DFT results

r2SCAN+rVV10 predicts that a (1 0 3)-oriented surface of hafnium germanide (Hf2Ge) (I4/mcm, No. 140) has a surface energy σ of 2.53 J/m².

r2SCAN gives the (001) surface of Mn5Fe (Cmmm) a surface energy σ of 2.10 J/m².